Simulation summary

formula & symmetry & functional & theoretical band gap [eV] \\
\hline
Cd5S2Se3 & R3m & DFT-HSE06 & 1.54 \\
Ti2VAg & P42/mmc & optB88-vdW & 0.00 \\